r2SCAN-L gives Y2Ir3Zn [R-3m] a density of states within about 0.4 eV of the Fermi level of 0.701 states/eV per atom.
PBEsol predicts that tetragonal CuBaSF [P4/nmm] has a calculated smallest direct gap of 1.482 eV. In experiments on CuBaSF (P4/nmm), the band gap is 3.2 eV (298 K, bulk sample, undoped).